First-principles data

- H/Ru(0001) (θ = 1 ML, fcc hollows), bis(cyclopentadienyl)ruthenium adsorbed, lateral cell area: 1.01 nm²: r²SCAN+rVV10 d_min(H_molecule–Ru_surface) 3.01 Å, net Bader charge of the adsorbed molecule 0.06 e
- hydroxylated monoclinic HfO2(-111), with 2.3 terminal OH and 2.3 bridging OH per nm², full inhibitor layer of aniline (bound by aniline + OH* → C6H6N* + H2O), 1.31 nm² cell, 4.6 molecules per nm²: r²SCAN+rVV10 (remark: the full layer is unfavourable at 200 °C and 100 Pa) largest opening diameter after removal of the most weakly bound molecule 1.9 Å, projected vdW area of the molecules per unit surface area, overlaps counted once 0.99, maximum gap diameter, d_max 0.2 Å, average elevation of the molecules' outermost atoms above the surface 4.6 Å
- bare TiN(100), reaction [C6H6N]* + ZrCp(NMe2)3 → NMe2* + [C6H6N]Zr(C5H5)(NMe2)2 (ZrCp(NMe2)3 = (cyclopentadienyl)tris(dimethylamido)zirconium) at a full inhibitor layer of aniline (bound by aniline → C6H6N* + ½ H2; 4.5 per nm²), 1.78 nm² cell, gas at 10 Pa: transition-state theory on rev-vdW-DF2//r²SCAN+rVV10 (remark: not checked against measurements; from a constrained structure, not a true saddle; its electronic state is in doubt; the final products' energy is unknown; with estimated vibrations) log10(r_net / s⁻¹) per site at 150 °C, competing reactions neglected -71.7, log10(r_net / s⁻¹) per site at 250 °C, competing reactions neglected -59.3, log10(r_net / s⁻¹) per site at 350 °C, competing reactions neglected -50.9
- amorphous SiO2 with 4.1 OH per nm², bis(ethylcyclopentadienyl)ruthenium adsorbed on a full inhibitor layer of phenol (bound by phenol + OH* → C6H5O* + H2O; 4.1 per nm²), less one molecule per cell,, 1.45 nm² cell, gas at 10 Pa: transition-state theory on ωB97M-V//r²SCAN+rVV10 (remark: not checked against measurements; one patch of a glass that a learned potential made; the slab has a lower form; with estimated vibrations) base-10 logarithm of the equilibrium fractional coverage of the intact adsorbate at 250 °C, without reactions -4.8